DFT results

A pair made of substitutional B on the C site and substitutional P on the C site in 4H-SiC (in its lowest form at each charge) was studied in r²SCAN (remark: its two charges lie on unlike sites or axes; not checked against measurements), where its transition level above valence band (+1/0) equals 0.24 eV, its pressure coefficient of the transition level's height above the valence band (+1/0) equals 4 meV/GPa and its pressure coefficient of the transition level's depth below the conduction band (+1/0) equals -2 meV/GPa.
Substitutional Cu on the Hf site in baddeleyite-type HfO2 was studied in r2SCAN with HSE06 band edges (remark: less sure for a partly filled d or f shell; a charge may not be stable; the carriers may be the host's own; the host's gap may be too narrow; this method missed its lab check), where its transition level above valence band (+3/+2) equals 0.08 eV and its transition level below conduction band (+3/+2) equals 5.60 eV.
Within HSE06, interstitial Pt in β-Si3N4 (space group P63/m) (net spin 0 μB at charge 0 and 1 μB at charge -1) (remark: one charge is never the lowest (negative U)) is found to have a transition level above valence band (0/-1) of 4.23 eV and a transition level below conduction band (0/-1) of 1.54 eV.
Substitutional F on the O site in tetragonal ZrO2 was studied in HSE06 (remark: the host's gap may be too narrow; this method missed its lab check), where its transition level above valence band (+1/-1) equals 5.41 eV and its transition level below conduction band (+1/-1) equals 0.33 eV.
A pair made of substitutional Ge on the Al site and the N self-interstitial in wurtzite AlN (in its lowest form at each charge) was studied in DD-r2SCAN (remark: not checked against measurements), where its transition level above valence band (0/-2) equals 5.05 eV, its pressure coefficient of the transition level's height above the valence band (0/-2) equals 12 meV/GPa and its pressure coefficient of the transition level's depth below the conduction band (0/-2) equals 32 meV/GPa.
Within HSE06, one N atom replacing one O atom in a-InGaZnO4 (at an O site originally bonded to Ga at 1.83 Å, Ga at 1.85 Å, Zn at 1.96 Å) (remark: a learned potential made the glass; not checked against measurements, and a related check on crystals missed; one site in one model) is found to have a transition level above valence band (+1/-1) of 1.61 eV.
Within r2SCAN with HSE06 band edges, substitutional Bi on the Ga site in alpha-GaN (remark: spin-orbit coupling matters here, and is left out; the host's gap may be too narrow) is found to have a transition level above valence band (+2/+1) of 1.23 eV, a transition level below conduction band (+2/+1) of 1.99 eV, a transition level above valence band (+1/0) of 1.96 eV and a transition level below conduction band (+1/0) of 1.25 eV.
Zr on Mo's site beside a vacancy of S in free-standing monolayer 2H-MoS2 was studied in r2SCAN+rVV10 (remark: such values missed their lab check), where its transition level above valence band (-1/-2) equals 1.69 eV, its transition level below conduction band (-1/-2) equals 0.08 eV and its transition level relative to the vacuum level (-1/-2) equals -4.47 eV.